Simulation summary

otherwise chlorine-covered, 2×1-reconstructed (001) surface of silicon, reaction F* + H* → HF(g) (recombinative desorption) at the two atoms of one dimer (Si-F and Si-H), computational cell spanning 2.36 nm^2 | r²SCAN+rVV10 | ΔZPE of the reaction to the separated products: -0.04 eV
Ge(100)-(2×1) slab fully Br-capped at the dimers, one Br per dimer atom, etch step (*Ge)2(*GeBr)GeBr + F(g) → (*Ge)2GeBrF + *GeBr• (F• breaking the Ge-Ge dimer bond), in-plane supercell area: 1.28 nm2 | r²SCAN+rVV10 | zero-point vibrational energy correction to the reaction energy, separated reactants to product: 0.05 eV
InGaZnO₄ glass, reaction In-O + HBr → In-Br + H-O of one molecule with one In-O bond, at one 2.19 Å bond chosen for a low-lying TS, where the attacked In has 6 O neighbors and the leaving O has 1 Zn and 3 In, at 93°, 98° and 128° to the bond | r²SCAN+rVV10 (remark: a learned potential made the glass; other bonds change too; the molecule falls apart with no barrier; the attacked bond doesn't fully break) | ZPVE contribution to the reaction energy ΔEr (w.r.t. the gas-phase reactant and guest-free glass): 0.17 eV